First-principles data

TaNbO5 (tantalum niobium oxide) in P21/m, (010) surface, 5.7 Å film / PBE / calculated E_gap: 2.32 eV
intermetallic MnFePtNi(110) surface in P4mm, 11.4 Å film / r²SCAN / net magnetization: 2.05 μB/atom
C11b PdTi2(100) surface, 6.2 Å film / PET-OMat-S (machine-learned potential) / E_surf: 1.91 J/m2
GaIn2P2Sb(11-20) surface in P3m1, 4.3 Å film / r²SCAN / calculated E_gap: 1.83 eV
GaP (gallium phosphide), (110) surface, 7.8 Å film / PBE / E_surf: 0.73 J/m2 [measured: surface energy 1.9 J/m² (zinc-blende, (110) face)]
PdNiTe4 (palladium nickel telluride) in C2/m, (010) surface, 6.0 Å film / PBE / E_vac − E_F: 4.70 eV
AlCl3 in C2/m, sheet, 1 layer / TPSS / calculated lowest direct bandgap: 5.870 eV
AgCl (silver chloride) in P63mc / PBE (remark: doubtful: it includes the strain energy of another functional's geometry) / E_f: -0.45 eV per atom [measured: AgCl (Fm-3m): formation enthalpy -127 kJ/mol (298.15 K)]
TaW3Si8 (tantalum tungsten silicide) in Cmmm, (010) surface, 7.9 Å film / PBEsol / E_vac − E_F: 4.45 eV
Ge6SiC in P3m1, (11-20) surface, 9.5 Å film / LDA / CBM depth below vacuum: 4.38 eV
HfZrTi2Si8 (hafnium zirconium titanium silicide) in C222, neutral missing Si atom (next to 2 Hf, 9 Si and 3 Ti), 36-atom cell, from the pure elements / AM05 (remark: doubtful: it includes the strain energy of another functional's geometry) / formation enthalpy: 2.85 eV
Ti3VO8 in C2/m / PBEsol / cell volume per atom: 10.2 Å³/atom
In3Se2S in Cm, sheet, 2 layers / r2SCAN+D3(BJ) / average nearest-neighbor distance ⟨d_NN⟩: 2.594 angstrom / thickness between the outermost atoms: 13.76 angstrom / mean interlayer distance: 8.360 angstrom
MoGe2 (molybdenum germanide), (001) slab, about 8 Å thick, with As for the outermost Ge / LDA+SOC (remark: doubtful) / electronic DOS in a window of about ±0.2 eV centered on the Fermi energy: 0.704 states/eV per atom
In4Ga2P3As3 in Cm, neutral Ga-on-In antisite (site 3 of 4), 36-atom cell, from the pure elements / PBEsol / formation enthalpy: -0.32 eV
CdZn3O4 (cadmium zinc oxide) in P3m1, substitutional P on the O site (site 3 of 8), 1 in 24 / r2SCAN+rVV10 / net magnetic moment of the simulation cell (spin only): 1.036 μ_B / largest atomic spin magnetic moment: 0.275 μ_B
Mn2CoNiP2 (manganese cobalt nickel phosphide) in P21/m, substitutional Fe on the Mn site (site 1 of 2), 25% Fe / PBEsol / lattice constant a: 5.708 angstrom / lattice parameter b: 3.438 angstrom / cell length c: 6.574 angstrom / avg. dopant–NN distance (13 neighbors): 2.582 angstrom / relative variation of the volume per atom: -1.091 %
C2PbSi in P3m1 / PBE / cell volume per atom: 14.3 Å³/atom
Sc2VN3 (scandium vanadium nitride) in P-3m1, substitutional Ti on the vanadium site, 1 in 4 / LDA / energy of substitution: -1.44 eV
CN2Nb3(11-20) surface in P-6m2, 4.5 Å film / MACE-MPA-0 (machine-learned potential) / E_surf: 2.29 J/m2
NbMo2TiN4 in P2/m / r²SCAN / lattice constant a: 4.982 angstrom / lattice parameter b: 2.873 angstrom / cell length c: 5.662 angstrom / β angle of the conventional unit cell: 90.00 degrees
ZrTiGe2Si2 in C2, (100) surface, 6.6 Å film / rSCAN (remark: doubtful: it includes the strain energy of another functional's geometry) / E_surf: 1.57 J/m2
Co3NiSi8 in I4/mmm, neutral Ni interstitial, 24-atom cell / r²SCAN / electronic DOS in a window of about ±0.4 eV centered on the Fermi energy: 0.204 states/eV per atom
Sc2InAl2N5 (scandium indium aluminum nitride) in R-3m, substitutional Zn on the Al site, 1 in 8 / PBE / lattice constant a: 3.116 angstrom / cell length c: 38.15 angstrom / avg. dopant–NN distance (6 neighbors): 2.204 angstrom / relative variation of the volume per atom: 0.885 %
In2O3 (indium oxide) in R3m, substitutional Ge on the In site (5-fold site), 1 in 14 / r2SCAN+rVV10 (remark: doubtful) / energy of substitution: -0.36 eV
W3MoO12 in P4mm / PBE / lattice constant a: 5.348 angstrom / cell length c: 8.047 angstrom
Al2AsP in R3m / PBE / lattice constant a: 3.975 angstrom / cell length c: 38.97 angstrom
InGaAl2P4 (indium gallium aluminum phosphide) in P3m1, neutral P-on-In antisite, 32-atom cell, from the pure elements / PET-OMat-S (machine-learned potential) / formation enthalpy: 1.64 eV
LaNbO8Si2 in I-4m2, substitutional Ga on the Si site (site 2 of 2), 1 in 8 / r²SCAN (remark: doubtful) / net magnetic moment of the simulation cell (spin only): 0.998 μ_B
GeSb2Se2Te2 in R3m / rev-vdW-DF2 / cell volume per atom: 28.5 Å³/atom
orthorhombic PtSi, substitutional Al on the Si site, 6.25% Al / PBEsol / electronic DOS in a window of about ±0.4 eV centered on the Fermi energy: 0.226 states/eV per atom
PdSb2 (palladium antimonide) in Pa-3, (001) surface, 12.9 Å film / AM05 / electronic DOS in a window of about ±0.2 eV centered on the Fermi energy: 0.312 states/eV per atom